Computed values

| Compound | Symmetry | expt. | Theory | Electron effective mass parallel to the layers [m_e] | Conduction-band density-of-states effective mass [m_e] | Effective density of states at the conduction band edge at 300 K [cm^-3] | Energy separation to the next conduction band [eV] | Hole effective mass [m_e] | in-plane hole effective mass m*_h,∥ [m_e] |
|---|---|---|---|---|---|---|---|---|---|
| P | P2/m | P (black phosphorus, Cmce): hole mass 0.146 m_e (single crystal, cyclotron mass, field perpendicular to bc plane, 1.3-3.2 meV, cyclotron resonance) | r2SCAN+rVV10 | 0.14 | 0.21 | 2.5e+18 | 1.66 | 0.42 | 0.34 |
| monoclinic AsO2 | #11 | - | r2SCAN+rVV10 | 0.59 | 2.9 | 1.2e+20 | 0.00 | 0.89 | 0.68 |
| monoclinic bismuth cadmium iodide (BiCdI) | #11 | - | r2SCAN+rVV10 | 0.19 | 0.34 | 5e+18 | 0.75 | 0.60 | 0.69 |
| monoclinic C8H6N3NaO2 | #15 | - | r2SCAN+rVV10 | 4.1 | 3.6 | 1.7e+20 | 0.00 | 11 | 7.4 |